In the lab, CdSe (hexagonal, P63mc) at ambient pressure shows a band gap of 1.7 eV. At the PBE level, cadmoselite (CdSe) (at 1 GPa) shows a calculated minimum direct band gap of 0.691 eV.